With r²SCAN on r²SCAN+rVV10 geometries, we obtain for the reaction Si-N + NH3 → Si-NH2 + H-N of one molecule with one Si-N bond in amorphous Si2N2O (at one 1.87 Å bond picked for a low product, with the attacked Si bonded to 1 O and 3 N, and the leaving N to 3 Si at angles of 89° and 153° to the bond) (remark: barely checked against measurements; a learned potential made the glass; probably about 0.2 eV too low, to judge by coupled cluster on molecules; the highest of 2 saddles) a transition-state energy relative to the gas-phase molecule and pristine glass of 0.84 eV and an E_act with respect to the molecule's most favorable state next to the bond of 1.03 eV.
Calculations on monoclinic (P21/c) HfO2 with Ba on 3.12% of the cation sites and compensating vacancies on 1.56% of the O sites (stress-free, one quasi-random Hf31BaO63 cell) with r²SCAN+rVV10 yield a mean static dielectric constant at fixed strain of 17.6, a smallest principal value of εr^S (static) of 14.6, an intermediate principal value of the clamped static dielectric tensor of 18.7 and a highest principal static relative permittivity at constant strain of 19.5.
Calculations on an O atom (bonded to 1 In and 2 Zn; 3.91 Å from the defect) at an O vacancy (charge +2; the missing O was bonded to 2 In and 2 Zn; nearest metals Zn at 2.3 Å, In at 2.5 Å, Zn at 2.6 Å, In at 3.1 Å and In at 3.3 Å) in a-In–Ga–Zn–O with cation ratio In:Ga:Zn = 4:2:3 with r2SCAN meta-GGA (remark: such values missed their lab check; a learned potential made the glass) yield a ¹⁷O QCC (C_Q) of 4.93 MHz and an electric-field-gradient (EFG) asymmetry η of 0.35.
With transition-state theory with Eckart tunneling on ωB97M-V//ωB97X-D3(BJ), we obtain for the formation of RhHClI(CO) from RhCl(CO) and HI by gas-phase oxidative addition (remark: this method missed its lab check on rates; needs a change of spin, so may be far slower; overstated, as the saddle lies below the reactants; may be far slower at low pressure) a log₁₀ k∞ at 100 °C (singlet PES, k∞ in cm³ molec⁻¹ s⁻¹) of -9.6, a log₁₀ k∞ at 200 °C (singlet PES, k∞ in cm³ molec⁻¹ s⁻¹) of -9.8, a log₁₀ k∞ at 300 °C (singlet PES, k∞ in cm³ molec⁻¹ s⁻¹) of -10.1 and a log₁₀ k∞ at 400 °C (singlet PES, k∞ in cm³ molec⁻¹ s⁻¹) of -10.3.
Calculations on an interstitial H2 molecule in amorphous In-Ga-Zn oxide (In:Ga:Zn = 1:2:1) (Fermi level at the conduction band minimum, against H2 gas) with r2SCAN meta-GGA (remark: a learned potential made the glass; not checked against measurements) yield a standard deviation of the formation energy of intact H2 over void-adjacent sites in charge state 0 of 0.10 eV.
With r2SCAN meta-GGA, we obtain for a Ga atom (bonded to 5 O; 3.84 Å from the defect) at interstitial H (charge -1; as a hydroxyl; nearest metals Zn at 2.2 Å, Ga at 2.3 Å, Zn at 2.5 Å, Zn at 2.6 Å and Zn at 2.7 Å) in a-GaZnO (Ga:Zn = 1:5) (remark: such values missed their lab check; a learned potential made the glass; metals trap two of the electrons, and in HSE06 such forms are almost never as stable as charge +1; includes a lasting rearrangement of the glass) a quadrupole interaction constant C_Q of the ⁷¹Ga nucleus of 5.5 MHz and an electric-field-gradient (EFG) asymmetry η of 0.85.
Calculations on hexagonal wurtzite AlN with a cation-site Ti fraction of 4.17% and an anion-site C fraction of 4.17% (zero stress, single Al46Ti2C2N46 SQS, homogeneous polarization switching via the nonpolar h-BN-like phase) with r2SCAN meta-GGA (remark: not checked against measurements) yield a ferroelectric switching barrier of 212.2 meV per formula unit, an energy difference between the reversed and initial states at fixed dopant positions of 15.9 meV per formula unit and a Ps along c (ΔP/2) of 132.9 μC/cm2.
With r2SCAN meta-GGA, we obtain for an O atom (bonded to 2 In and 2 Ga; 3.28 Å from the defect) at interstitial H (charge -1; as a hydroxyl; nearest metals Ga at 2.4 Å, Zn at 2.7 Å, Ga at 2.9 Å, In at 3.1 Å and In at 3.2 Å) in amorphous In-Ga-Zn oxide (In:Ga:Zn = 1:3:2) (remark: such values missed their lab check; a learned potential made the glass; metals trap two of the electrons, and in HSE06 such forms are almost never as stable as charge +1; includes a lasting rearrangement of the glass) a ¹⁷O QCC (C_Q) of -2.03 MHz and an electric-field-gradient (EFG) asymmetry η of 0.55.
With r2SCAN meta-GGA, we obtain for an O atom (bonded to 1 In, 1 Ga and 1 Zn; 3.04 Å from the defect) at an O vacancy (charge +2; the missing O was bonded to 1 In, 1 Ga and 1 Zn; nearest metals In at 2.2 Å, Zn at 2.3 Å, Ga at 2.8 Å, Zn at 3.1 Å and Zn at 3.4 Å) in a-In–Ga–Zn–O with cation ratio In:Ga:Zn = 1:1:4 (remark: not checked against measurements; a learned potential made the glass; without the cell's charged background, about 0.2 eV higher per unit of positive charge; with the core hole its sign may differ) an initial-state chemical shift of the O 1s binding energy from its mean in the defect-free film of 0.20 eV and a ΔEB(O 1s, initial state) with respect to the same site in the defect-free cell of 0.12 eV.
Calculations on gaseous ZrMeF2 (name: difluoro(methyl)zirconium) with binary-encounter-Bethe (BEB) theory on Hartree-Fock orbitals with an ωB97M-V threshold (remark: not checked against measurements; Hartree-Fock's electronic state may differ from DFT's) yield a total cross section for ionization by electron impact at 8 eV of 0.0608 Å², a total cross section for ionization by electron impact at 10 eV of 0.346 Å², a total cross section for ionization by electron impact at 12 eV of 0.697 Å², a total cross section for ionization by electron impact at 15 eV of 1.32 Å², a total cross section for ionization by electron impact at 20 eV of 2.96 Å² and a total cross section for ionization by electron impact at 30 eV of 5.65 Å².
With RPBE + harmonic transition-state theory on rescaled rev-vdW-DF2 geometries and vibrations, we obtain for N penetration into Ir(111) (initial state: most stable surface site, final state: most stable subsurface site down to 2.15 Å, moving atom: the most weakly adsorbed of 6 N per cell (10.3 nm⁻²), others remain adsorbed) (remark: not checked against measurements; metastable, as a structure with two adatoms bonded lies lower) a log₁₀(k/s⁻¹) at 200 °C of -15.2, a log₁₀(k/s⁻¹) at 300 °C of -10.3 and a log₁₀(k/s⁻¹) at 400 °C of -6.9.
With CCSD(T)//ωB97X-D3(BJ), we obtain for gaseous GeH3(OMe) (name: methoxygermane) (remark: not checked against measurements; the ion is at best metastable) an EA_adiab of -0.75 eV and an anion VDE of 1.04 eV.